Simulation summary

HfTaCd (P4/nmm) was studied in hybrid DFT (HSE06), where its E<sub>f</sub> equals -0.01 eV per atom.
Co<sub>2</sub>Si<sub>2</sub>Ti (#139) was studied in DFT (PBEsol), where its E<sub>f</sub> equals -0.69 eV per atom.
Within r2SCAN+D3(BJ), PtSSe<sub>3</sub>Sn (#156) is found to have an E<sub>f</sub> of -0.47 eV per atom.
Within PET-OMAD-S (machine-learned potential), Ru3Ti2Al (P-3m1) is found to have an E<sub>f</sub> of -0.79 eV per atom.